Computed values

- Al₂Cu₂STe₃ [C2]: HSE06 calculated min. direct gap 2.10 eV, bandgap calculated with spin–orbit coupling (SOC) 1.98 eV, theoretical density 4.92 g cm⁻³, E_compound − E_competing phases 33 meV/atom
- AlAsMgSe [R3m]: r2SCAN calculated min. direct gap 2.45 eV
- NaNb₂Te₄ [P3m1]: r²SCAN+rVV10 calculated Eg 0.00 eV
- enargite-type Cu₃PSe₄: r2SCAN B0 72 GPa
- Cu₄GeS₄ [P2₁/c]: r2SCAN volume per atom 17.4 Å³ per atom
- CuAu-I ordered InGaAs2 [P-4m2]: B3LYP net magnetic moment μ 0.00 μB per atom
- BeCd₄S₅ [I-4], gap: HSE06, wavelength: 589, thickness: 30: r2SCAN calculated Kane energy at the minimum direct band gap 8.70 eV
- Sb2Se3 [R-3m]: Boltzmann equation in r²SCAN+rVV10 mean relative phonon linewidth at room temperature (BTE, r2SCAN) 11.10 %